Task: estimate the r²SCAN+rVV10 result for SrMnSb2 in Imm2.
Answer: theoretical density 5.72 g/cm³ and cohesive energy E<sub>c</sub> 3.51 eV atom⁻¹

Q: What does GGA-PBE give for Li<sub>8</sub>Ag<sub>3</sub>O<sub>8</sub> in Pmm2, no. 25?
A: The volume is 11 Å³ per atom.

Q: What does r²SCAN+rVV10 with independent particles and HSE06's gap, at long wavelengths give for Sc(SO<sub>4</sub>)Br in C2/c, no. 15 (gap: HSE06, wavelength: 589, thickness: 500)?
A: The zero-frequency IPA refractive index n(0) is 1.78 and the IPA birefringence Δn(0) in the static limit is 0.163.

Experimentally, LaF3 (P-3c1) has a density of 5.9 g/cm³ (293 K) and a cohesive energy of 6.13 eV per atom (heats of formation).
Q: What does GGA-PBE give for LaF3 in Pm-3m?
A: The theoretical density is 3.15 g/cm³ and the cohesive energy E<sub>c</sub> is 6.00 eV atom⁻¹.

Q: What does r²SCAN+rVV10 give for cobalt monochloride in P6<sub>3</sub>/mmc, no. 194?
A: The net magnetic moment μ is 0.0 μB/atom.

Task: estimate the r²SCAN result for Cu<sub>3</sub>ZnO<sub>4</sub> in Pc, no. 7.
Answer: net magnetic moment μ 0.1 μB/atom

Task: estimate the HSE result for KNbO3 in Pm-3m.
Answer: theoretical E<sub>g</sub> (direct) 3.54 eV

Task: estimate the r²SCAN result for Li<sub>3</sub>SbSe<sub>4</sub> in P-43m, no. 215.
Answer: r2SCAN high-frequency relative permittivity 3.24

Task: estimate the r²SCAN result for Mn<sub>16</sub>Ge<sub>9</sub> in I4/mmm, no. 139.
Answer: theoretical density 5.86 g/cm³, energy relative to the most stable decomposition products 105 meV per atom, cohesive energy E<sub>c</sub> 3.55 eV atom⁻¹ and total DOS at the Fermi energy 0.32 per eV per atom

Q: What does r²SCAN give for AgRuF<sub>6</sub> in R-3, no. 148?
A: The theoretical density is 5.24 g/cm³, the energy relative to the most stable decomposition products is 22 meV per atom and the cohesive energy E<sub>c</sub> is 3.63 eV atom⁻¹.

Q: What does LAK give for Li<sub>5</sub>Mg<sub>2</sub>P<sub>3</sub> in P-3m1, no. 164?
A: The net magnetic moment μ is 0.0 μB/atom.

Task: estimate the r²SCAN result for CaRh2PdB2 in Cmmm.
Answer: volume 13 Å³ per atom